DFT results

At the PBEsol on HSE06 geometries level, F on O's site next to interstitial H in cubic Y2O3 in Ia-3 (charge -1, spin 1/2, about C1 symmetry, nucleus: F with 4 Y at 2.35 to 2.46 Å and 1 H at 2.48 Å, part of the defect, 2.35 Å from the atom with the most spin) (remark: in a test radical the isotropic part was over 25% off the all-electron value) shows an isotropic ¹⁹F hyperfine coupling a of 17.6 MHz and an axial ¹⁹F hyperfine coupling b (A∥ = a + 2b) of 1.94 MHz.
According to HSE06, the F–Zr complex (F_O–Zr_Hf) in ferroelectric orthorhombic HfO2 (charge 0, spin 1/2, on the O site with 3 Hf at a mean 2.10 Å, about C1 symmetry, nucleus: F with 1 Zr at 2.21 Å, 2 Hf at 2.24 to 2.26 Å and 1 O at 2.45 Å, part of the defect, 2.21 Å from the atom with the most spin) (remark: the electron may be partly the host's own; in a test radical the isotropic part was over 25% off the all-electron value) has an isotropic ¹⁹F hyperfine coupling a of -3.88 MHz and an axial ¹⁹F hyperfine coupling b (A∥ = a + 2b) of 8.78 MHz.
According to DD-PBE0 on HSE06 geometries, F on O's site next to Nb on Zr's site in monoclinic ZrO2 in P21/c (charge +1, spin 1/2, on the O site with 3 Zr at a mean 2.09 Å, about C1 symmetry, nucleus: F with 2 Zr at 2.15 to 2.28 Å and 1 Nb at 2.23 Å, part of the defect, 2.23 Å from the atom with the most spin) has an isotropic ¹⁹F hyperfine coupling a of 5.31 MHz, an axial ¹⁹F hyperfine coupling b (A∥ = a + 2b) of 22.5 MHz and a net spin on the atom (in its Voronoi cell) of 0.034 electrons.
According to r2SCAN on HSE06 geometries, the Al–F complex (Al_Si–F_C) in 4H-SiC (4H polytype, charge +1, spin 1/2, on the hexagonal site of Si and the quasi-cubic site of C, about Cs symmetry, nucleus: F with 1 Si at 1.77 Å and 1 Al at 1.95 Å, part of the defect, 2.48 Å from the atom with the most spin) (remark: this charge is never the stable one; in a test radical the isotropic part was over 25% off the all-electron value) has an isotropic ¹⁹F hyperfine coupling a of 1654 MHz and an axial ¹⁹F hyperfine coupling b (A∥ = a + 2b) of 68.9 MHz.
According to PBEsol on HSE06 geometries, F on O's site next to Sc on Hf's site in HfZrO4 in Pc (polar orthorhombic phase, Hf and Zr in alternate (001) planes, charge +1, spin 1/2, on the O site with 2 Hf and 1 Zr at a mean 2.11 Å, about C1 symmetry, nucleus: F with 1 Sc at 2.15 Å, 1 Hf at 2.26 Å and 1 Zr at 2.27 Å, part of the defect, 2.95 Å from the atom with the most spin) (remark: a lower, rearranged state exists; in a test radical the isotropic part was over 25% off the all-electron value) has an isotropic ¹⁹F hyperfine coupling a of -0.99 MHz and an axial ¹⁹F hyperfine coupling b (A∥ = a + 2b) of 1.48 MHz.